Computed values

According to r2SCAN, a (311)-oriented fcc magnesium metal surface (6.8 Å thick film) has an avg. NN distance rNN of 3.072 Å, a vertical distance between the film's topmost and bottommost nuclei of 5.118 Å and a shortest interatomic contact of 3.071 Å.
According to PBE, a (100)-oriented Al5Co2 surface (C2/m) (12.6 Å thick film) has an avg. NN distance rNN of 2.538 Å, a vertical distance between the film's topmost and bottommost nuclei of 12.43 Å and a shortest interatomic contact of 2.471 Å.
At the PBE level, a (001)-oriented Al4Ni surface (I4/m) (7.7 Å thick film) shows an avg. NN distance rNN of 2.470 Å, a vertical distance between the film's topmost and bottommost nuclei of 6.777 Å and a shortest interatomic contact of 2.416 Å.
At the PBEsol level, the (010) surface of Ni2Ge (Pnma) (7.6 Å film) shows an avg. NN distance rNN of 2.357 Å, a vertical distance between the film's topmost and bottommost nuclei of 6.028 Å and a shortest interatomic contact of 2.325 Å.
At the PBE level, a (010)-oriented HfSiTa surface (Amm2) (7.1 Å thick film) shows an avg. NN distance rNN of 2.673 Å, a vertical distance between the film's topmost and bottommost nuclei of 7.624 Å and a shortest interatomic contact of 2.522 Å.
According to PBE, the (001) surface of NaIn (Fd-3m) (3.7 Å film) has an avg. NN distance rNN of 3.146 Å, a vertical distance between the film's topmost and bottommost nuclei of 2.629 Å and a shortest interatomic contact of 2.979 Å.
At the PBEsol level, a (11-20)-oriented GaN4ScY2 surface (R3m) (4.9 Å thick film) shows an avg. NN distance rNN of 2.096 Å, a vertical distance between the film's topmost and bottommost nuclei of 3.448 Å and a shortest interatomic contact of 1.870 Å.
At the PBE+D3(BJ) level, a two-dimensional (2D) nanosheet of Sb2Te3 (antimony tritelluride) (R-3m) (3L) shows an avg. NN distance rNN of 3.030 Å, an out-of-plane distance between the outermost atoms of 27.41 Å and a mean interlayer distance of 10.02 Å.
At the PBEsol level, the (11-20) surface of SnZnSeTe (R3m) (10.2 Å film) shows an avg. NN distance rNN of 2.549 Å, a vertical distance between the film's topmost and bottommost nuclei of 9.648 Å and a shortest interatomic contact of 2.369 Å.
At the PBEsol level, a (110)-oriented Pb5SSe4 surface (I4/mmm) (6.1 Å thick film) shows an avg. NN distance rNN of 2.787 Å, a vertical distance between the film's topmost and bottommost nuclei of 2.915 Å and a shortest interatomic contact of 2.670 Å.
According to PBEsol, a (11-20)-oriented WC-type molybdenum mononitride surface (P-6m2) (5.7 Å thick film) has an avg. NN distance rNN of 2.074 Å, a vertical distance between the film's topmost and bottommost nuclei of 4.117 Å and a shortest interatomic contact of 2.044 Å.
According to PBEsol, a (110)-oriented HfNiSi surface (F-43m) (8.1 Å thick film) has an avg. NN distance rNN of 2.383 Å, a vertical distance between the film's topmost and bottommost nuclei of 6.159 Å and a shortest interatomic contact of 2.321 Å.
At the PBEsol level, a film with its surfaces parallel to the (100) planes of HfO2 (hafnium dioxide) (t ≈ 8 Å, outermost O atoms replaced with S) shows an avg. NN distance rNN of 2.107 Å, an out-of-plane distance between the outermost atoms of 8.269 Å and a distance from a substituent to the closest unsubstituted atom of the slab of 2.399 Å.
According to PBEsol, the (110) surface of Ni2GeSi (Pmm2) (9.0 Å film) has an avg. NN distance rNN of 2.322 Å, a vertical distance between the film's topmost and bottommost nuclei of 7.107 Å and a shortest interatomic contact of 2.266 Å.
According to PBEsol, a (010)-oriented AgMgN surface (Pnma) (3.6 Å thick film) has an avg. NN distance rNN of 2.111 Å, a vertical distance between the film's topmost and bottommost nuclei of 2.691 Å and a shortest interatomic contact of 2.041 Å.
At the PBEsol level, a (010)-oriented BGaO2S surface (Ima2) (13.5 Å thick film) shows an avg. NN distance rNN of 1.657 Å, a vertical distance between the film's topmost and bottommost nuclei of 12.20 Å and a shortest interatomic contact of 1.360 Å.
According to PBE, a (11-20)-oriented FePd surface (R-3m) (8.1 Å thick film) has an avg. NN distance rNN of 2.570 Å, a vertical distance between the film's topmost and bottommost nuclei of 6.827 Å and a shortest interatomic contact of 2.453 Å.
At the PBE level, a (110)-oriented Li2LuMg surface (Fm-3m) (7.5 Å thick film) shows an avg. NN distance rNN of 2.947 Å, a vertical distance between the film's topmost and bottommost nuclei of 5.391 Å and a shortest interatomic contact of 2.862 Å.
At the LDA level, a (11-20)-oriented CuPt-ordered AsGa2P surface (R3m) (7.8 Å thick film) shows an avg. NN distance rNN of 2.337 Å, a vertical distance between the film's topmost and bottommost nuclei of 6.498 Å and a shortest interatomic contact of 2.305 Å.
According to PBE+D3(BJ), a two-dimensional (2D) nanosheet of In2SeTe (R3m) (3L) has an avg. NN distance rNN of 2.747 Å, an out-of-plane distance between the outermost atoms of 22.47 Å and a mean interlayer distance of 8.499 Å.
According to PBE, a two-dimensional (2D) nanosheet of NbS4Se4V3 has an avg. NN distance rNN of 2.425 Å, an out-of-plane distance between the outermost atoms of 3.100 Å, a lattice parameter a of 6.668 Å, an average distance between V and its 6 nearest neighbours of 2.448 Å and an average distance between Nb and its 6 nearest neighbours of 2.517 Å.
At the PBEsol level, a (11-20)-oriented GaN2Sc surface (R-3m) (9.3 Å thick film) shows an avg. NN distance rNN of 2.031 Å, a vertical distance between the film's topmost and bottommost nuclei of 7.820 Å and a shortest interatomic contact of 1.987 Å.
At the PBEsol level, a (11-20)-oriented Co2HfSb2Ti surface (R3m) (6.3 Å thick film) shows an avg. NN distance rNN of 2.466 Å, a vertical distance between the film's topmost and bottommost nuclei of 4.534 Å and a shortest interatomic contact of 2.311 Å.
According to PBEsol, the (11-20) surface of WC-type NbN (P-6m2) (5.9 Å film) has an avg. NN distance rNN of 2.103 Å, a vertical distance between the film's topmost and bottommost nuclei of 4.198 Å and a shortest interatomic contact of 2.045 Å.
At the PBE level, a (100)-oriented NbO4Ti surface (P-421m) (9.5 Å thick film) shows an avg. NN distance rNN of 1.904 Å, a vertical distance between the film's topmost and bottommost nuclei of 9.181 Å and a shortest interatomic contact of 1.829 Å.
According to PBE, a (100)-oriented FeB-type titanium monosilicide surface (16.3 Å thick film) has an avg. NN distance rNN of 2.473 Å, a vertical distance between the film's topmost and bottommost nuclei of 14.69 Å and a shortest interatomic contact of 2.382 Å.
At the PBE level, a (11-20)-oriented AlAs3In4P2 surface (R3m) (8.5 Å thick film) shows an avg. NN distance rNN of 2.543 Å, a vertical distance between the film's topmost and bottommost nuclei of 7.235 Å and a shortest interatomic contact of 2.371 Å.
According to PBE+D3(BJ), a two-dimensional (2D) nanosheet of STeTi (P3m1) (3L) has an avg. NN distance rNN of 2.522 Å, an out-of-plane distance between the outermost atoms of 15.42 Å and a mean interlayer distance of 6.124 Å.
At the PBE level, a (001)-oriented alpha-cristobalite germanium oxide surface (P41212) (7.3 Å thick film) shows an avg. NN distance rNN of 1.727 Å, a vertical distance between the film's topmost and bottommost nuclei of 6.857 Å and a shortest interatomic contact of 1.639 Å.
At the PBE+D3(BJ) level, a two-dimensional (2D) nanosheet of CdCl6Hf (R3) (layer count 1) shows an avg. NN distance rNN of 2.492 Å, an out-of-plane distance between the outermost atoms of 2.897 Å and a lattice parameter a of 6.500 Å.
At the PBEsol level, a (100)-oriented AgCoGe2La surface (I-4m2) (4.2 Å thick film) shows an avg. NN distance rNN of 2.431 Å, a vertical distance between the film's topmost and bottommost nuclei of 2.951 Å and a shortest interatomic contact of 2.336 Å.
According to PBE, the (001) surface of rock-salt TaC (Fm-3m) (9.0 Å film) has an avg. NN distance rNN of 2.139 Å, a vertical distance between the film's topmost and bottommost nuclei of 6.824 Å and a shortest interatomic contact of 2.052 Å.